Computed values

With DFT-PBEsol, we obtain for monoclinic TaNb5N10 [#8] a ΔH_mix relative to Ta3N5 (Cmcm) and Nb3N5 (Cmcm) of 1.083 meV per atom and an orientationally averaged effective hole mass (harmonic average) of 0.545 m0.